First-principles data

Within PBEsol, CdHgSe2 [P3m1] (-4.5% biaxial strain in the (11-20) plane, other dimensions held) is found to have a strain energy of 43.96 meV per atom and an avg. in-plane stress (+ = tension) of -5.121 GPa.
ordered Sn0.5Ge0.5S0.25Se0.75 [Pm] was studied in HSE06@PBE, where its calculated VBM–CBM gap equals 1.2 eV.